Simulation summary

- Si3C5 in P-43m: DFT (PBE) (remark: doubtful: it includes the strain energy of another functional's geometry) enthalpy of formation 0.15 eV per atom
- HfTe2 in P63mc: PBE+D3(BJ) enthalpy of formation -0.80 eV per atom